Calculated properties

compound	symmetry	theory	theoretical band gap [eV]
Ba2GeSe4	P21/m, No. 11	G0W0 with spin-orbit coupling	2.89